Computed values

When GaI3 [P21/c] is calculated with r2SCAN+rVV10, the electron effective mass at 21° from [101] is 1.6 mₑ, the effective mass of electrons along the crystallographic b axis is 2.8 mₑ and the electron effective mass at 8° from [10−1] is 3.8 mₑ.